First-principles data

MACE-MPA-0+D3(BJ) (machine-learned potential) run on monoclinic InGa3AlAs3Sb2 in No. 8 finished: Hill-averaged shear modulus GH = 25.28 GPa, Young's modulus (Voigt–Reuss–Hill average) = 66.42 GPa, highest Gamma-point phonon wavenumber of the calculated cell = 339.6 cm⁻¹, E_mix (ref. Ga4AlAs3Sb2 and In4AlAs3Sb2, both R3m) = 6.451 meV/atom, ν (Hill average) = 0.314, empirically predicted hardness HV = 3.817 GPa